DFT results

The (11-20) surface plane of CuLiClBr (#156) (11.6 Å thick) was studied in HSE06, where its calculated smallest direct gap equals 4.040 eV.